First-principles data

Calculations on Al3Sc2Si2 [No. 12] with DFT-r2SCAN yield a mean distance from Si to its 9 nearest neighbours of 2.687 Å. With DFT-r2SCAN, we obtain for ordered Hf2TiSi0.5Ge1.5 [No. 8] a mean distance from Si to its 9 nearest neighbours of 2.650 Å and a mean distance from Ge to its 9 nearest neighbours of 2.783 Å. Calculations on ordered ScMnSi0.25Ge0.75 [No. 6] with DFT-r2SCAN (remark: not the ground state) yield a mean distance from Si to its 9 nearest neighbours of 2.699 Å and a mean distance from Ge to its 9 nearest neighbours of 2.729 Å.